Computed values

With TPSS, we obtain for the (010) surface of Ge2STe (Cm) (10.0 Å film) an ionization energy of 4.66 eV. Calculations on a sheet of GaSBr with PBEsol yield an electron affinity of 4.89 eV. Experimentally, Cs2SnCl6 (Fm-3m) has a band gap of 3.9 eV (vacancy-ordered double perovskite). Calculations on vacancy-ordered double perovskite Cs2SnCl6 with HSE06@PBE yield a computed band gap of 3.95 eV. With HSE06@PBE, we obtain for Au2O3 (Fdd2, No. 43) a computed largest energy gap near the Fermi level of 2.479 eV and a computed occupied-unoccupied gap of 2.479 eV.